| Formula | Symmetry | System | Functional | Surface energy [J/m²] |
|---|---|---|---|---|
| ordered Cd0.5Zn0.5 | No. 187 | (11-20) slab, 5.8 Å thick film | revPBE | 0.57 |